1. SrCu2O2 (I41/amd), +2% biaxial strain in the (100) plane, other dimensions held: PBEsol effective mass of electrons 1.31 m₀
2. Ru3Ga (Pm-3m), on the lattice of Fe3Ga: LDA average DOS within approximately ±0.2 eV of the Fermi level 1.038 states/eV per atom, Fermi velocity averaged over the Fermi surface 3.640 10⁵ m/s
3. Ir3Co (C2/m, #12), parallel spins: LDA highest spin moment of any atom 0.770 Bohr magnetons
4. AuCu5 (Pmmn, #59): r²SCAN average volume per atom 12.6 Å³/atom
5. Mn3Fe2Pd (P3m1, #156): PET-OMat-S (machine-learned potential) (remark: not the ground state) C44 83.69 GPa, Voigt-Reuss-Hill Poisson ratio ν_VRH 0.204, aggregate compressional wave velocity VP 5.370 km s⁻¹, S-wave velocity of the polycrystalline material 3.273 km s⁻¹, Debye temperature from elastic constants 474.7 K
6. NaMgAsO4 (I-4): TM average volume per atom 15.0 Å³/atom
7. C3H6O (P2_1/c, #14), at 6 GPa: HSE06+D3(BJ) calculated E_gap 5.19 eV
8. C6H4INO (P21): rVV10 (remark: without LO-TO splitting) ω_max(Γ) 3143 cm^-1
9. C6N6O3 (P2_1, #4), ε_biax = +2.25% in the (001) plane: r2SCAN+D3(BJ) (remark: doubtful) hole effective mass mh* harmonically averaged over directions 4.777 m₀
10. Nb2Ni (Cmmm, #65), atomic ordering with Cmmm symmetry: optPBE-vdW average volume per atom 15.8 Å³/atom
11. TmMg3 (Pm-3m, #221): HISS (remark: doubtful: the run may have ended in a false, metastable or unconverged electronic or spin state) magnetic moment 0.25 μ_B/atom
12. m-ZrO2, uniaxial [001] strain of -1.5%: PBEsol E_strain 1.459 meV/atom, σ (uniaxial, tension positive) -2.355 GPa